Calculated properties

According to PBEsol on r²SCAN geometries, Al on W's site (in the electrode's outer plane; nearest its centre are Al at 0.0 Å, O at 1.9 Å and W at 2.7 Å) in a stack of amorphous Al2O3 between W(110) electrodes with 6.2 more O per nm² (remark: atoms' shifts narrowly missed their lab check; one small model of the interface; the stack has a lower, rebuilt form; includes a wider rearrangement of the stack) has an initial-state O 1s binding energy shift due to the defect, for a single atom 1.9 Å from the defect centre of -0.19 eV, a defect-induced W 4f core-level binding energy shift (initial-state approximation, mean of 2 atoms at 2.7 Å from the defect centre, lower-valued of 2 groups there) of -0.11 eV, an initial-state W 4f core-electron binding energy shift (ΔCEBE) induced by the defect on one atom lying 2.7 Å from its centre, the higher in value of 2 classes at that radius of -0.03 eV, a defect-induced W 4f core-level binding energy shift (initial-state approximation, mean of 2 atoms at 2.8 Å from the defect centre, lower-valued of 2 groups there) of -0.09 eV, an initial-state W 4f core-electron binding energy shift (ΔCEBE) induced by the defect on one atom lying 2.8 Å from its centre, the higher in value of 2 classes at that radius of 0.23 eV and an initial-state Al 2p binding energy shift due to the defect, for a single atom 3.1 Å from the defect centre of -0.53 eV.